Simulation summary

## alpha-Al2O3, Zn_Al–N_O center, charge +1, spin 1/2, about C1 symmetry, nucleus: Al with 5 O at 1.85 to 1.96 Å and 1 N at 1.94 Å, 1.94 Å from the atom with the most spin
r²SCAN on HSE06 geometries results
remark: this charge is never the stable one; the isotropic part lacks core polarization
²⁷Al isotropic hyperfine coupling constant: -16.0 MHz
b(²⁷Al) = (A∥ − A_iso)/2: 1.77 MHz

## β-N4Si3, Al_Si–Al_Si center, charge -1, spin 1/2, about Cs symmetry, nucleus: Al with 4 N at 1.81 to 1.87 Å, part of the defect, 1.87 Å from the atom with the most spin, mean of 2 alike
PBEsol on HSE06 geometries results
remark: the isotropic part lacks core polarization
²⁷Al isotropic hyperfine coupling constant: -18.0 MHz
b(²⁷Al) = (A∥ − A_iso)/2: 0.46 MHz

## AlN, Tc_Al center, charge -2, spin 2, about Cs symmetry, nucleus: Al with 4 N at 1.81 to 1.92 Å, 3.27 Å from the atom with the most spin, mean of 2 alike
r²SCAN on HSE06 geometries results
remark: the isotropic part lacks core polarization
²⁷Al isotropic hyperfine coupling constant: 3.49 MHz
b(²⁷Al) = (A∥ − A_iso)/2: -0.39 MHz

## h-BN, Al_B–Al_B center, at the measured lattice, charge +1, spin 1/2, about C2 symmetry, nucleus: Al with 4 N at 1.75 to 2.02 Å, part of the defect, 1.8 Å from the atom with the most spin, mean of 2 alike
DFT-HSE06 results
remark: the isotropic part lacks core polarization
²⁷Al isotropic hyperfine coupling constant: -36.4 MHz
b(²⁷Al) = (A∥ − A_iso)/2: 2.98 MHz

## monoclinic HfO2 (P2_1/c, No. 14), In_Hf–Al_Hf center, charge -1, spin 1/2, about C1 symmetry, nucleus: Al with 6 O at 1.84 to 2.18 Å, part of the defect, 1.87 Å from the atom with the most spin
PBEsol on HSE06 geometries results
remark: this charge is never the stable one; the isotropic part lacks core polarization
²⁷Al isotropic hyperfine coupling constant: -12.7 MHz
b(²⁷Al) = (A∥ − A_iso)/2: 0.85 MHz